DFT results

| compound | case | method | remark | result |
|---|---|---|---|---|
| amorphous InGaZnO4 (cooled at 270 K/ps) | In atom (with a share of the trapped electrons; neighbours O at 2.22, 2.24 and 2.36 Å; nearest metal Ga at 3.05 Å; 2.69 Å from the defect) at interstitial H (charge -1; as a hydroxyl; nearest metals Zn at 2.5 Å, In at 2.5 Å, In at 2.7 Å, Zn at 2.7 Å and Zn at 2.8 Å) | LAK on r2SCAN geometries | such values missed their lab check, which had only other elements; a learned potential made the glass; the structure isn't a minimum in HSE06; it may ionize in a larger cell; metals trap two of the electrons, and in HSE06 such forms are almost never as stable as charge +1; includes a lasting rearrangement of the glass | indium-115 quadrupolar coupling C_Q -283 MHz; asymmetry η_Q of the quadrupole coupling tensor 0.40 |
| amorphous In2O3 | In atom (bonded to 5 O; 3.90 Å from the defect) at an O vacancy (charge +2; the missing O was bonded to 3 In; nearest metals In at 2.4 Å, In at 2.6 Å, In at 2.8 Å, In at 3.8 Å and In at 3.9 Å) | HSE06 on r2SCAN geometries | such values missed their lab check, which had only other elements; a learned potential made the glass | indium-115 quadrupolar coupling C_Q -316 MHz |
| amorphous In-Ga-Zn oxide (In:Ga:Zn = 2:1:2) | In atom (bonded to 5 O at 2.03 to 2.19 Å), defect-free, quenched sample 1 | r2SCAN | such values missed their lab check, which had only other elements; a learned potential made the glass | indium-115 quadrupolar coupling C_Q 144 MHz; asymmetry η_Q of the quadrupole coupling tensor 0.85 |
| In-Ga-Zn oxide (amorphous, 4:2:3 metal atomic ratio) | In atom (bonded to 5 O at 2.09 to 2.24 Å), undefected host, quenched structure no. 5 | HSE06 on r2SCAN geometries | such values missed their lab check, which had only other elements; a learned potential made the glass | indium-115 quadrupolar coupling C_Q 169 MHz |
| In-Ga-Zn oxide (amorphous, 3:1:2 metal atomic ratio) | In atom (bonded to 5 O at 2.04 to 2.29 Å), undefected host, quenched structure no. 2 | r2SCAN | such values missed their lab check, which had only other elements; a learned potential made the glass | indium-115 quadrupolar coupling C_Q 212 MHz; asymmetry η_Q of the quadrupole coupling tensor 0.83 |
| In-Ga-Zn oxide (amorphous, 5:1:3 metal atomic ratio) | In atom (bonded to 6 O at 2.13 to 2.38 Å), undefected host, quenched structure no. 1 | LAK on r2SCAN geometries | such values missed their lab check, which had only other elements; a learned potential made the glass | indium-115 quadrupolar coupling C_Q 186 MHz |
| amorphous In-Ga-Zn oxide (In:Ga:Zn = 4:1:1) | In atom (bonded to 6 O at 2.07 to 2.49 Å), defect-free, quenched sample 4 | r2SCAN | such values missed their lab check, which had only other elements; a learned potential made the glass | indium-115 quadrupolar coupling C_Q 219 MHz; asymmetry η_Q of the quadrupole coupling tensor 0.83 |
| amorphous In-Ga-Zn oxide (In:Ga:Zn = 2:1:1) | In atom (bonded to 6 O at 2.07 to 2.31 Å), defect-free, quenched sample 3 | LAK on r2SCAN geometries | such values missed their lab check, which had only other elements; a learned potential made the glass | indium-115 quadrupolar coupling C_Q -216 MHz |
| amorphous indium-gallium oxide (3:1 In:Ga) | In atom (bonded to 6 O; 3.71 Å from the defect) at an O vacancy holding one H (charge +1; as H on metal; the missing O was bonded to 3 In and 1 Ga; nearest metals In at 2.0 Å, In at 2.2 Å, In at 2.3 Å, Ga at 2.9 Å and In at 3.7 Å) | LAK on r2SCAN geometries | such values missed their lab check, which had only other elements; a learned potential made the glass | indium-115 quadrupolar coupling C_Q 95 MHz |
| In-Ga-Zn oxide (amorphous, 10:1:1 metal atomic ratio) | In atom (bonded to 4 O and 1 H; to 5 O without the defect; 1.95 Å from the defect) at an O vacancy holding two H (charge 0; as two H on metals; the missing O was bonded to 3 In; nearest metals In at 1.7 Å, In at 2.3 Å, In at 2.3 Å, In at 3.1 Å and In at 3.6 Å) | LAK on r2SCAN geometries | such values missed their lab check, which had only other elements; a learned potential made the glass | indium-115 quadrupolar coupling C_Q 249 MHz |
| amorphous indium-zinc oxide (1:3 In:Zn) | In atom (with a share of the trapped electrons; neighbours O at 2.11, 2.14 and 2.15 Å; nearest metal Zn at 2.59 Å; 2.41 Å from the defect) at interstitial H (charge -1; as a hydroxyl; nearest metals In at 2.4 Å, Zn at 2.5 Å, Zn at 2.6 Å, Zn at 2.8 Å and Zn at 2.9 Å) | r2SCAN | such values missed their lab check, which had only other elements; a learned potential made the glass; it may ionize in a larger cell; metals trap two of the electrons, and in HSE06 such forms are almost never as stable as charge +1; includes a lasting rearrangement of the glass | indium-115 quadrupolar coupling C_Q -348 MHz; asymmetry η_Q of the quadrupole coupling tensor 0.07 |